optB86b-vdW gives Y3Pd2In3 (P-62m) a density of states within about 0.2 eV of the Fermi level of 0.598 states/eV per atom.

DFT (LDA) gives VWB4 (Pmmm) (+1% [100] uniaxial strain) a density of states within about 0.2 eV of the Fermi level of 0.456 states/eV per atom.

WC predicts that TiNi2Al5 (I4/mmm) has a density of states within about 0.2 eV of the Fermi level of 0.308 states/eV per atom.

AM05 gives ZrPd2Al (P6_3/mmc) a density of states within about 0.2 eV of the Fermi level of 0.648 states/eV per atom.